gaseous BHF⁻, singlet, anion of: fluorohydridoboron by ωB97X-D3(BJ) → harmonic wavenumber (mode 1 of 3 in ascending order) 982 cm-1, harmonic wavenumber (mode 2 of 3 in ascending order) 1093 cm-1, harmonic wavenumber (mode 3 of 3 in ascending order) 1973 cm-1
Si0.5Ge0.5(100), with OH on each dimer's Si and H on its Ge, on alternate sides of the row, reaction Ge-H* + SiMe3(NMe2) → Ge-SiMe3* + HNMe2 (SiMe3(NMe2) = (dimethylamino)trimethylsilane), 1.22 nm² cell by HSE06-D3(BJ)//r²SCAN+rVV10 (remark: r2SCAN+rVV10 missed its lab check on barriers; one random arrangement of the alloy) → activation barrier (from the adsorbed state) 1.13 eV, transition-state energy (relative to the separated reactants) 0.23 eV
methylated amorphous SiO2 with 2.8 Si-CH3/nm² and 1.4 OH/nm² (model of SiOCH), reaction Ru(dmbd)(CO)3 → Ru(dmbd)(CO)2* + CO (Ru(dmbd)(CO)3 = tricarbonyl(2,3-dimethylbutadiene)ruthenium) at a full inhibitor layer of (dimethylamino)trimethylsilane (bound by SiMe3(NMe2) + H* → SiC3H9* + C2H7N; 0.7 per nm²), 1.45 nm² cell by ωB97M-V//r²SCAN+rVV10 (remark: not checked against measurements; a product has no bond to the surface, and might desorb; one patch of a glass that a learned potential made; the slab may have a lower form) → reaction energy (from the separated reactants to the adsorbed products) 0.71 eV, reaction energy (from the separated reactants to the separated products) 0.89 eV
the gas-phase dissociative electron attachment e⁻ + TiCl3(NH2) → TiCl2(NH2) + Cl⁻ by ωB97M-V//ωB97X-D3(BJ) (remark: not checked against measurements; unsure, as CCSD(T) disagrees) → thermochemical threshold energy at 0 K 0.21 eV